amorphous SiO2 with 4.1 OH per nm², reaction O-[C3H9Si]* + Ru(EtCp)(dmpd) → O-Ru(EtCp)* + [C3H9Si]dmpd (Ru(EtCp)(dmpd) = (2,4-dimethylpentadienyl)(ethylcyclopentadienyl)ruthenium) at a full inhibitor layer of (dimethylamino)trimethylsilane (bound by SiMe3(NMe2) + H* → SiC3H9* + C2H7N; 2.8 per nm²), less one molecule per cell,, 1.45 nm² cell, gas at 10 Pa by transition-state theory on ωB97M-V//r²SCAN+rVV10 (remark: not checked against measurements; a higher saddle may lie on the way; from a constrained structure, not a true saddle; one patch of a glass that a learned potential made; the slab has a lower form; with estimated vibrations) => log10 of the rate constant of the reaction from the adsorbed state in s⁻¹ (250 °C) -14.0
a-HfO2 (6.7 OH/nm²), reaction O-H* + Hf(MeCp)2Me2 → O-Hf(MeCp)Me2* + MeCpH (Hf(MeCp)2Me2 = dimethylbis(methylcyclopentadienyl)hafnium) at a full inhibitor layer of acetylacetone (enol) (bound by Hacac + OH* → C5H7O2* + H2O; 3.3 per nm²), 1.19 nm² cell, gas at 10 Pa by transition-state theory on optB88-vdW//r²SCAN+rVV10 (remark: not checked against measurements; from a constrained structure, not a true saddle; one patch of a glass that a learned potential made; with estimated vibrations) => log10 of the rate constant of the reaction from the adsorbed state in s⁻¹ (250 °C) -33.9
bare W(110) slab, reaction [C6H5N]H* + SiH2(NEt2)2 → [C6H5N]SiH2(NEt2)* + HNEt2 (SiH2(NEt2)2 = bis(diethylamino)silane) at a full inhibitor layer of aniline (bound by aniline → C6H6N* + ½ H2; 2.7 per nm²), 1.48 nm² cell, gas at 10 Pa by transition-state theory on rev-vdW-DF2//r²SCAN+rVV10 (remark: not checked against measurements; an unconfirmed saddle; with estimated vibrations) => log10 of the rate constant of the reaction from the adsorbed state in s⁻¹ (250 °C) -3.6
bare Ru(0001), reaction [C4H9S]* + Al(iBu)3 → iBu* + [C4H9S]Al(iBu)2 (Al(iBu)3 = triisobutylaluminium) at a full inhibitor layer of butanethiol (bound by BuSH → C4H9S* + ½ H2; 5.7 per nm²), less one molecule per cell,, 1.57 nm² cell, gas at 10 Pa by transition-state theory on rev-vdW-DF2//r²SCAN+rVV10 (remark: not checked against measurements; a higher saddle may lie on the way; an inhibitor lifts off the surface, over an unknown barrier; an unconfirmed saddle; with estimated vibrations) => log10 of the rate constant of the reaction from the adsorbed state in s⁻¹ (250 °C) -7.3